Calculated properties

According to r²SCAN, a neutral N monovacancy (next to 1 B) in trigonal Al3BN2P2 (space group P3m1) (32-atom simulation cell) has a largest displacement magnitude among host-lattice atoms of 0.074 Å.
According to r²SCAN, neutral O at an interstitial site in monoclinic GaIn7As6Sb2 (space group Pm) (32-atom simulation cell) has a largest displacement magnitude among host-lattice atoms of 0.581 Å.
According to r²SCAN, a neutral O interstitial in cubic Cu3Ba4O6Se (space group Im-3m) (28-atom simulation cell) has a largest displacement magnitude among host-lattice atoms of 0.264 Å.
According to r²SCAN, a neutral Ag interstitial in Ag3VSe4 (space group P-43m) (32-atom cell) has a largest displacement magnitude among host-lattice atoms of 0.179 Å.
According to r²SCAN, a neutral O interstitial in rhombohedral ZrLa6O12 (space group R-3) (38-atom simulation cell) has a largest displacement magnitude among host-lattice atoms of 0.259 Å.
According to r²SCAN, a neutral Zr vacancy (14-fold site) in Zr6FeBi2 (space group P31m) (27-atom cell) has a largest displacement magnitude among host-lattice atoms of 0.306 Å.
At the r²SCAN level, neutral He at an interstitial site in tetragonal InIr4La2As3 (space group P-4m2) (30-atom simulation cell) shows a largest displacement magnitude among host-lattice atoms of 0.319 Å.
According to r²SCAN, a neutral Si monovacancy (site 2 of 7) in monoclinic Sn4GeSi7 (space group Cm) (36-atom simulation cell) has a largest displacement magnitude among host-lattice atoms of 2.237 Å.
At the r²SCAN+rVV10 level, neutral He at an interstitial site in monoclinic SnSb4Se7 (space group P2_1/m) (48-atom simulation cell) shows a largest displacement magnitude among host-lattice atoms of 0.098 Å.
At the r²SCAN level, a neutral C interstitial in Ti5TaIn4 (space group P4/mmm) (40-atom cell) shows a largest displacement magnitude among host-lattice atoms of 0.233 Å.
At the r²SCAN level, a neutral O interstitial in BaCaAu10 (space group Pmmm) (24-atom cell) shows a largest displacement magnitude among host-lattice atoms of 0.223 Å.
At the r²SCAN level, a neutral Ca interstitial in Ca6Sn2NF (space group Fm-3m) (30-atom cell) shows a largest displacement magnitude among host-lattice atoms of 1.429 Å.
At the r²SCAN level, a neutral Te interstitial in monoclinic Zn3Hg2Te5 (space group Cm) (30-atom simulation cell) shows a largest displacement magnitude among host-lattice atoms of 1.482 Å.
At the r²SCAN level, neutral Cu at an interstitial site in orthorhombic In2ScS4 (space group Imma) (28-atom simulation cell) shows a largest displacement magnitude among host-lattice atoms of 2.474 Å.
According to r²SCAN, neutral O at an interstitial site in monoclinic GaIn4PAs4 (space group Cm) (30-atom simulation cell) has a largest displacement magnitude among host-lattice atoms of 0.601 Å.
At the r²SCAN level, neutral N at an interstitial site in tetragonal Au4MgBa2Si3 (space group P-4m2) (40-atom simulation cell) shows a largest displacement magnitude among host-lattice atoms of 0.636 Å.
According to HSE, a neutral Cd interstitial in rhombohedral Zn3Cd4S6Se (space group R3m) (42-atom simulation cell) has a largest displacement magnitude among host-lattice atoms of 2.201 Å.
According to r²SCAN, a neutral Ag interstitial in FrAg3S2 (space group P-3m1) (36-atom cell) has a largest displacement magnitude among host-lattice atoms of 0.251 Å.
At the r²SCAN level, a neutral Zr-on-Bi antisite in tetragonal BiZr2O2 (space group I4/mmm) (25-atom simulation cell) shows a largest displacement magnitude among host-lattice atoms of 0.453 Å.
According to r²SCAN, a neutral N interstitial in Zr2Rh3Si (space group R-3m) (24-atom cell) has a largest displacement magnitude among host-lattice atoms of 0.230 Å.
At the r²SCAN level, a neutral Ga interstitial in In4Ga3Sb7 (space group I-4m2) (28-atom cell) shows a largest displacement magnitude among host-lattice atoms of 0.179 Å.
According to r²SCAN, neutral H at an interstitial site in trigonal Sn3Cu8Sc (space group P3m1) (36-atom simulation cell) has a largest displacement magnitude among host-lattice atoms of 0.137 Å.
According to r²SCAN, neutral N at an interstitial site in cubic Yb4As3 (28-atom simulation cell) has a largest displacement magnitude among host-lattice atoms of 0.151 Å.
According to HSE, a neutral O monovacancy (site 6 of 9) in monoclinic Sc2YLa3O9 (space group Cm) (45-atom simulation cell) has a largest displacement magnitude among host-lattice atoms of 0.481 Å.